Simulation summary

O-precovered Ru(0001) (0.25 ML, hcp sites, 2×2), O atom (bonded to H and C; donating an H bond to O) of intact adsorbed CF3COOH, adsorbate coverage of 0.99 per nm²
functional: PBEsol ΔSCF on r2SCAN+rVV10 geometries
remark: its lab check passed, but had no case like this
O 1s core-level binding energy (CLBE, Fermi-level reference, aligned to one measured peak): 533.18 eV

clean a-InGaZnO4 slab, surface Ga atom (bonded to 4 O, and to F of the adsorbate; 1.7 Å below the adsorbate-free surface's top heavy atom) beside intact adsorbed XeF2, adsorbate coverage of 0.86 per nm²
functional: r2SCAN on r2SCAN+rVV10 geometries
remark: one small patch, and a learned potential made the glass; at best metastable, as a reacted form is lower
Q_Bader of Ga (ground state): 1.90 e
final-state partial charge on Ga from Bader analysis, including the charge of the core hole: 2.29 e

β-Si3N4 in P63/m, Fe migration by the interstitial mechanism, path: the lowest for long-range travel along one line, charge +1
functional: HSE06
remark: not checked against measurements
activation energy for migration: 0.56 eV
migration volume (positive if pressure raises the barrier): 0.6 Å3

clean tungsten (110) surface, reaction HfCp2Me2 → Hf(C5H5)2Me* + Me* (HfCp2Me2 = bis(cyclopentadienyl)dimethylhafnium) at a full inhibitor layer of aniline (bound by aniline → C6H6N* + ½ H2; 2.0 per nm²), A = 1.48 nm², P = 10 Pa
functional: transition-state theory on r2SCAN+rVV10
remark: not checked against measurements; from a constrained structure, not a true saddle; with estimated vibrations
log10 of the prefactor of the reaction from the adsorbed state in s⁻¹ at 250 °C: 10.0
log10 of the rate constant from the adsorbed state in s⁻¹ at 250 °C: -3.0

Cl-transfer step from adsorbed SiCl3 to the Co(0001) surface, SiCl3* → SiCl2* + Cl*
functional: harmonic transition-state theory on r2SCAN+rVV10//rev-vdW-DF2
remark: the same calculation in rev-vdW-DF2 missed its lab check on barriers
log10 of the rate constant of the forward reaction in s⁻¹ at 200 °C: 12.2
log10 of the rate constant of the forward reaction in s⁻¹ at 300 °C: 12.2
log10 of the rate constant of the forward reaction in s⁻¹ at 400 °C: 12.3
base-10 logarithm of the per-site reverse rate constant in s⁻¹ at 300 °C and unit coverages: 6.7

abstraction reaction Al(CH3)2Cl + H → Al(CH3)2 + HCl in the gas phase
functional: ωB97X-D3(BJ)
net atomic charge of Al in the first product by Hirshfeld partitioning: 0.37 e
r_H–Cl (new bond in product 2): 1.28 Å
Mayer bond order (MBO) of the newly formed H–Cl bond in the second product: 0.99

adsorbed Al(Me-amd)(C2H5) on CoAl(110) with Al/Co termination, Me-amd: N,N'-dimethylacetamidinate
functional: rev-vdW-DF2
nearest surface Co distance from adsorbate Al: 2.34 Å
shortest bond from adsorbate Al to surface Al: 2.95 Å
nearest surface Co distance from adsorbate N: 2.18 Å
d_max(Al-C) within the adsorbate: 2.44 Å
longest C–C bond in the adsorbed species: 1.53 Å
d_max(Al-N) within the adsorbate: 2.03 Å

loss of one H atom from adsorbed CH3CHCH to the surface, forming CH2CHCH* and H*, on Si-terminated NiSi2(111)
functional: RPBE//rev-vdW-DF2
reaction barrier measured from the adsorbed reactant: 1.36 eV